Calculated properties

We ran r²SCAN on Pd2Co3Pt2Ni [I-4m2] and found that its magnetic moment is 1.1 μB per atom.
When MnNi3Co [I4mm] is calculated with r²SCAN (remark: doubtful: the cells may be in different spin or electronic states, so their differences needn't come from the stated change), the magnetic moment is 1.6 μB per atom.
We ran LDA on Hf3NbCu4 [P4/mmm] (remark: doubtful) and found that its magnetic moment is 0.0 μB per atom.
When Fe7Pt [Cmmm] (+2% biaxial strain in the (010) plane) is calculated with WC, the magnetic moment is 2.2 μB per atom.
We ran GGA-PBEsol on Co2AgAl [P4/mmm] and found that its magnetic moment is 0.5 μB per atom.
We ran LDA on CsCrO2 [Fd-3m] and found that its magnetic moment is 0.8 μB per atom.
When NaCrHfTe4 [Cm] (spins alternating (010) planes) is calculated with r²SCAN+rVV10, the magnetic moment is 0.0 μB per atom.
When ScCr2AlO6 [R3] (-0.8% uniaxial strain along [0001]) is calculated with GGA-PBEsol, the magnetic moment is 0.6 μB per atom.
We ran r²SCAN on Ti3Ta2AlC2 [P3m1] (on the lattice of Zr3Ta2AlC2) and found that its magnetic moment is 0.1 μB per atom.
We ran LAK on ScMn2B6 [Immm] (spins ferromagnetic) and found that its magnetic moment is 0.4 μB per atom.
When FeNiTi2O6 [R3] is calculated with LDA+U, the magnetic moment is 0.6 μB per atom.
We ran AM05 on UCo5Si3 [P4/mmm] (+1.5% biaxial strain in the (001) plane) and found that its magnetic moment is 0.6 μB per atom.
We ran HISS on GdY2Zn6Al6 [Fmmm] and found that its magnetic moment is 0.5 μB per atom.
When MnAl2Ga [P63/mmc] (spins 90° spiral) is calculated with WC, the magnetic moment is 0.0 μB per atom.
When Mn3STe2 [P3m1] (on the lattice of Zn3STe2) is calculated with GGA-PBEsol, the magnetic moment is 2.3 μB per atom.
When TiVMo2O6 [R3] (-1% uniaxial strain along [0001]) is calculated with GGA-PBEsol (remark: doubtful), the magnetic moment is 0.1 μB per atom.
We ran r²SCAN on CoNi [P-3m1] and found that its magnetic moment is 1.2 μB per atom. As measured, CoNi (Fm-3m) has a saturation moment per atom of 1.2 μB (extrapolated to 0 K and infinite field, magnetic induction).
When Ni2Cu [P-3m1] (-0.75% biaxial strain in the (0001) plane) is calculated with LDA (VWN), the magnetic moment is 0.3 μB per atom.
We ran LDA (VWN) on MnTi2Se4 [C2/m] (spins parallel) and found that its magnetic moment is 0.5 μB per atom.
When LaMnSiN [P4/nmm] (spins alternating (110) planes) is calculated with r²SCAN, the magnetic moment is 0.0 μB per atom.
When FeV2TeS5 [Cm] is calculated with LDA, the magnetic moment is 0.2 μB per atom.
When a two-dimensional structure of VOCl (+1.2% biaxial strain in its plane) is calculated with GGA-PBEsol, the magnetic moment is 0.7 μB per atom.
We ran HSE on FeIr4 [C2/m] (-3% biaxial strain in the (001) plane, other dimensions held) and found that its magnetic moment is 0.0 μB per atom.
When CsRbReO4 [I-4] is calculated with r²SCAN+rVV10, the magnetic moment is 0.1 μB per atom.